When gaseous AsH2(OEt) (name: ethoxyarsine) is calculated with G0W0@ωB97X-D3(BJ)//ωB97X-D3(BJ) (remark: not checked against measurements), the IE of occupied level 10, numbered from the top with degenerate levels merged is 20.1 eV, the IE of occupied level 11, numbered from the top with degenerate levels merged is 20.7 eV, the IE of occupied level 12, numbered from the top with degenerate levels merged is 24.2 eV and the IE of occupied level 13, numbered from the top with degenerate levels merged is 30.9 eV.
We ran G0W0@ωB97X-D3(BJ)//ωB97X-D3(BJ) on gaseous PH2(OEt) (name: ethoxyphosphine) (remark: not checked against measurements) and found that its IE of occupied level 10, numbered from the top with degenerate levels merged is 20.2 eV, its IE of occupied level 11, numbered from the top with degenerate levels merged is 21.1 eV, its IE of occupied level 12, numbered from the top with degenerate levels merged is 24.7 eV and its IE of occupied level 13, numbered from the top with degenerate levels merged is 31.8 eV.
We ran G0W0@ωB97X-D3(BJ)//ωB97X-D3(BJ) on gaseous SiCl2(NH3) (name: amminedichlorosilicon) (remark: not checked against measurements) and found that its IE of occupied level 10, numbered from the top with degenerate levels merged is 24.1 eV, its IE of occupied level 11, numbered from the top with degenerate levels merged is 24.8 eV and its IE of occupied level 12, numbered from the top with degenerate levels merged is 30.3 eV.